compound, system, method, remark, result
amorphous In-Ga-Zn oxide (In:Ga:Zn = 2:1:2), "Zn atom (bonded to 5 O; 3.54 Å from the defect) at interstitial H (charge +1; as a hydroxyl; nearest metals Zn at 2.4 Å, In at 2.7 Å, In at 2.7 Å, In at 2.8 Å and Zn at 2.9 Å)", HSE06 on r²SCAN geometries, such values missed their lab check; a learned potential made the glass, zinc-67 quadrupolar coupling C_Q 35.3 MHz
yttrium-doped tetragonal HfO₂ (space group P42/nmc) with Y on 6.25% of its cation sites and compensating vacancies on 1.56% of its O sites, "on a (001) polar-phase template at -2% epitaxial strain, in its own energetically favored orientation, one Hf₃₀Y₂O₆₃ quasirandom configuration", r²SCAN+rVV10, this method missed its lab check, relative energy with respect to the ferroelectric Pca2_1 film 33.8 meV per formula unit